* anti-Ruddlesden-Popper Ca<sub>4</sub>P<sub>2</sub>O, (100) slab, 4.5 Å thin film: PBE+D3(BJ) (remark: doubtful: it includes the strain energy of another functional's geometry) specific surface energy 0.9 J m-2
* AgLi<sub>2</sub>Br<sub>3</sub> (C2/m), (010) slab, 12.0 Å thin film: PBE+D3 specific surface energy 0.4 J m-2
* TaSi (P6<sub>3</sub>/mmc), (0001) slab, 4.9 Å thin film: PBE (remark: doubtful: it includes the strain energy of another functional's geometry) specific surface energy 1.4 J m-2
* SnSSe (I41md), (110) surface, 10.6 Å film: r²SCAN (remark: doubtful: it includes the strain energy of another functional's geometry) specific surface energy 0.3 J m-2
* hexagonal sodium bismuthide (P6<sub>3</sub>/mmc), (10-10) slab, 9.4 Å thin film: LDA (remark: doubtful: it includes the strain energy of another functional's geometry) specific surface energy 0.6 J m-2
* ordered Sb<sub>2</sub>Se<sub>1.5</sub>Te<sub>1.5</sub> (C2/m), (010) slab, 4.1 Å thin film: PBEsol specific surface energy 0.2 J m-2
* WC-type vanadium nitride (P-6m2), (11-20) slab, 5.4 Å thin film: PBEsol specific surface energy 3.6 J m-2
* pyrite cobalt disulfide, (001) slab, 8.1 Å thin film: MACE-MPA-0 (machine-learned potential) specific surface energy 0.4 J m-2